First-principles data

Compound; Space group; Case; Theory; Remark; Result
molybdenum arsenide MoAs2; I4/mmm; neutral B in an interstitial position (B_i), 27-atom cell; PBE+D3(BJ); -; density of states within about 0.4 eV of the Fermi level 0.635 states/eV per atom
TiO; Pm-3m; N substituting for O, 1 in 12; DFT-PBE; -; density of states within about 0.4 eV of the Fermi level 0.681 states/eV per atom
niobium chromium nitride NbCrN2; P3m1; -; SCAN; -; "density of states within about 0.4 eV of the Fermi level 0.470 states/eV per atom; spin polarisation near the Fermi level 2.01 %; largest spin moment on one atom 2.194 μB"
HfCoSi; Imm2; neutral Co interstitial, under -0.75% of biaxial strain in the (110) plane (on the ordered crystal's own axes), 24-atom cell; DFT-PBEsol; doubtful; density of states within about 0.4 eV of the Fermi level 0.774 states/eV per atom
hafnium zirconium titanium nitride HfZr3Ti2N6; P-3m1; neutral Zr vacancy (VZr) (site 1 of 2), 48-atom cell; LAK; -; density of states within about 0.4 eV of the Fermi level 0.317 states/eV per atom
palladium selenide PdSe2; Pbca; neutral native Se interstitial (Se_i), 24-atom cell; rev-vdW-DF2; -; density of states within about 0.4 eV of the Fermi level 0.523 states/eV per atom
intermetallic Ca4AlBi; P4mm; -; LAK; doubtful; density of states within about 0.4 eV of the Fermi level 0.596 states/eV per atom
Au2I2PTe3; Pm; -; DFT-PBE; -; density of states within about 0.4 eV of the Fermi level 0.339 states/eV per atom
MoS2Se2Ta; P-6m2; neutral S vacancy (VS), 24-atom cell; PBE+D3(BJ); doubtful; density of states within about 0.4 eV of the Fermi level 0.244 states/eV per atom
HfTa2C3; P-3m1; neutral Ta-on-Hf antisite, 24-atom cell; DFT-PBEsol; -; density of states within about 0.4 eV of the Fermi level 0.296 states/eV per atom
rock-salt LaSe; Fm-3m; N substituting for Se, 1 in 16; DFT (LDA); -; density of states within about 0.4 eV of the Fermi level 0.552 states/eV per atom
intermetallic CoCu2Al; P4mm; -; DFT-r2SCAN; -; "density of states within about 0.4 eV of the Fermi level 0.520 states/eV per atom; spin polarisation near the Fermi level -30.02 %; largest spin moment on one atom 0.945 μB"